Within r2SCAN+rVV10, C11H10CdN2O5 in P-1 is found to have a hole band mass in a direction inclined at 16° to [001] of 4.7 m₀ and a hole mass 17° off the (010) normal of 18 m₀.

Within r²SCAN, NbScMg2O6 in R3 is found to have a m* of holes parallel to the (001) plane of 2.6 m₀ and a hole mass parallel to the c-axis of 2.9 m₀.

Within r²SCAN, Cu2KH3Se2O10 in C2/m is found to have a m_h* (∥ b) of 1.8 m₀ and a hole effective mass along the a axis of 5.8 m₀.

Within r2SCAN+rVV10, HfGa2Br4Cl2 in C2/m is found to have a hole effective mass at 22° from the normal to the ab plane of 0.73 m₀, a hole mass along an axis tilted 3° from [10−1] of 1.8 m₀ and a m_h* (∥ b) of 2.9 m₀.

Cd2SrBr6 in C2/m was studied in r2SCAN+rVV10, where its hole mass along an axis tilted 10° from [10−1] equals 1.1 m₀, its m_h* (∥ b) equals 3.5 m₀ and its hole mass along an axis tilted 13° from [101] equals 3.7 m₀.

Within r2SCAN+rVV10, La2SeS2 in Cmc21 is found to have a m_h* (∥ b) of 0.37 m₀, a hole mass parallel to the c-axis of 2.6 m₀ and a hole effective mass along the a axis of 2.6 m₀.

Within r2SCAN+rVV10, Pb3O5Te in Cmc2_1 is found to have a m_h* (∥ b) of 1.8 m₀, a hole effective mass along the a axis of 3.7 m₀ and a hole mass parallel to the c-axis of 7.7 m₀.

Mn2Li14S9 in P-3 was studied in r²SCAN, where its m* of holes parallel to the (001) plane equals 6.1 m₀ and its hole mass parallel to the c-axis equals 1.7 m₀.

Within r2SCAN+U, InNiTeO6 in P4_2nm is found to have a m* of holes parallel to the (001) plane of 1.9 m₀ and a hole mass parallel to the c-axis of 2.3 m₀.

Within r²SCAN, K5LaO4 in Immm is found to have a hole mass parallel to the c-axis of 8.9 m₀, a m_h* (∥ b) of 12 m₀ and a hole effective mass along the a axis of 22 m₀.

TiCeO3Br in C2/m was studied in r2SCAN+U, where its m_h* (∥ b) equals 40 m₀.

Within r2SCAN+U, TaMnLaSrO6 in Pc is found to have a hole mass along an axis tilted 9° from [10−1] of 8.6 m₀, a hole mass along an axis tilted 26° from [101] of 12 m₀ and a m_h* (∥ b) of 20 m₀.